Simulation summary

Crystal, Space group, System, Method, Result
YNi4GaAl2, R-3m, "(11-20) surface, 6.0 Å film", LDA, D(E) averaged from about 0.2 eV below to about 0.2 eV above EF 0.645 states/eV per atom
intermetallic Ta2MoCo9(0001) surface, No. 164, 12.4 Å film, PBEsol, D(E) averaged from about 0.2 eV below to about 0.2 eV above EF 1.265 states/eV per atom
NiSbAs, No. 31, -, PBEsol, D(E) averaged from about 0.2 eV below to about 0.2 eV above EF 0.411 states/eV per atom; G_Hill 51.44 GPa; VRH Young's modulus 134.2 GPa; Voigt-Reuss-Hill Poisson ratio ν_VRH 0.304; aggregate compressional wave velocity VP 4.855 km/s; transverse elastic wave velocity in the polycrystal 2.574 km/s
TiMo2S5Se, No. 8, -, LDA (VWN), D(E) averaged from about 0.2 eV below to about 0.2 eV above EF 0.373 states/eV per atom